r²SCAN+rVV10 gives triclinic V$_4$MgS$_5$ (P$\bar{1}$) a current spin polarization P (maximized over direction) of 0.0 %, a largest altermagnetic splitting between spin-up and spin-down bands of 0.00 eV, an average altermagnetic spin splitting of 0.000 eV and an energy by which the lowest altermagnetic ordering is favored over its best non-AM competitor of -4.9 meV per magnetic atom.